DFT results

## Y$_3$RuO$_7$ [C222$_1$], evaluated at temperature T = 300 K
DFT (r2SCAN) results
lattice heat conductivity: 2.2 W/m-K
lattice thermal conductivity κ$_l$ in the absence of isotopic disorder: 2.2 W/m-K
lattice thermal conductivity at a grain size of 100 nm: 1.8 W/m-K
thermal diffusivity of the lattice: 0.87 mm²/s
isochoric heat capacity per unit volume: 2.52 MJ/(m³ K)
anharmonic phonon line width in % of frequency (heat-capacity-weighted average): 6.1

## antifluorite Rh$_2$P
DFT (r2SCAN) results
temperature coefficient of resistivity at 300 K: 0.38 % per K
volume resistivity at 77 K: 0.51 μΩ cm
resistivity of a 8 nm nanowire along the most favorable of the three axes at 300 K: 16 μΩ cm
current-weighted average electron MFP ⟨ℓ⟩ at 300 K: 25 nm
τ$_{Drude}$ (300 K): 27 fs
κ$_{el}$ at 300 K from the Wiedemann–Franz relation: 190 W/m-K

## monoclinic PdSe$_2$, evaluated at temperature T = 600 K
DFT (r2SCAN) results
κ-weighted median phonon group velocity for transport along the least conductive direction: 1.2 km/s
τ$_{median}$ of heat carriers along the axis of smallest κ: 10 ps

## Sc$_2$Se$_3$ [C2/c], evaluated at temperature T = 300 K
DFT (r2SCAN) results
lattice heat conductivity: 3.9 W/m-K
lattice thermal conductivity κ$_l$ in the absence of isotopic disorder: 4.0 W/m-K
lattice thermal conductivity at a grain size of 100 nm: 2.5 W/m-K
thermal diffusivity of the lattice: 2.4 mm²/s
isochoric heat capacity per unit volume: 1.62 MJ/(m³ K)
anharmonic phonon line width in % of frequency (heat-capacity-weighted average): 1.6